Experimentally, CsMnBr3 (P63/mmc) has a C33 of 39.3 GPa (single crystal, 298 K, ultrasonic phase comparison) and a C44 of 2.9 GPa (single crystal, 298 K, ultrasonic phase comparison).
Task: estimate the LAK result for caesium manganese bromide (P6_3/mmc, No. 194).
Answer: elastic constant C33 43.6 GPa, elastic constant C44 2.6 GPa and elastic constant C66 10.4 GPa

Q: What does r²SCAN+D4 give for chromium gallium carbide (P6_3/mmc, No. 194)?
A: The elastic constant C33 is 291 GPa, the elastic constant C44 is 105 GPa and the elastic constant C66 is 85.8 GPa.

Task: estimate the r2SCAN result for filled skutterudite LaFe4Sb12.
Answer: elastic constant C33 182 GPa, elastic constant C44 52.3 GPa and elastic constant C66 52.3 GPa

Task: estimate the rev-vdW-DF2 result for chalcopyrite CuGaTe2 (I-42d).
Answer: elastic constant C33 69.8 GPa, elastic constant C44 32.4 GPa and elastic constant C66 32.8 GPa